Computed values

SCAN run on NbTaTiN3 (space group #5) finished: density of states within about 0.4 eV of the Fermi level = 0.395 states/eV per atom
RPBE run on Sn8Ge7C (space group #216) finished: density of states within about 0.4 eV of the Fermi level = 0.143 states/eV per atom
r2SCAN+rVV10 run on NbMoWO9 (space group #99), in the unit cell of WMoIrO9 finished: density of states within about 0.4 eV of the Fermi level = 0.313 states/eV per atom
DFT (PBE) run on In6PAs3Sb2 (space group #156), biaxial ε∥ = +2.4%, (0001) plane finished: density of states within about 0.4 eV of the Fermi level = 0.513 states/eV per atom, energy relative to the unstrained cell = 6.427 meV/atom, mean in-plane stress, positive in tension = 1.694 GPa
DFT (PBEsol) run on CrMo4Zr3N8 (space group #156), [0001] axis strained uniaxially by -1.6% (remark: doubtful) finished: density of states within about 0.4 eV of the Fermi level = 0.506 states/eV per atom, energy relative to the unstrained cell = 4.901 meV/atom, uniaxial stress, positive in tension = -9.482 GPa
DFT (PBE) run on Mo3TaS8 (space group P-6m2) finished: density of states within about 0.4 eV of the Fermi level = 0.173 states/eV per atom
DFT-LDA run on CuBa2Tl2O6 (space group #139), biaxial ε∥ = -1.5%, (100) plane (remark: doubtful) finished: density of states within about 0.4 eV of the Fermi level = 0.155 states/eV per atom
r2SCAN+SOC run on Sn4Cu3Au4Pd (space group #12), [001] axis strained uniaxially by -2.4% finished: density of states within about 0.4 eV of the Fermi level = 0.318 states/eV per atom
DFT (PBE) run on Hf5Ge3 (space group #193), biaxial ε∥ = -1%, (10-10) plane finished: density of states within about 0.4 eV of the Fermi level = 0.503 states/eV per atom, energy relative to the unstrained cell = 3.348 meV/atom, mean in-plane stress, positive in tension = -2.685 GPa
r2SCAN meta-GGA run on ordered Ta0.5Nb0.5C (space group #156) finished: density of states within about 0.4 eV of the Fermi level = 0.384 states/eV per atom
r2SCAN meta-GGA run on ordered Zr5Al0.5Ga0.5Pb3 (space group #162), in the unit cell of Zr10AlGaSn6 finished: density of states within about 0.4 eV of the Fermi level = 0.556 states/eV per atom
revPBE run on Nb2Zr4C3N3 (space group #164), P-3m1 atomic arrangement with 33% mixed pairs finished: density of states within about 0.4 eV of the Fermi level = 0.297 states/eV per atom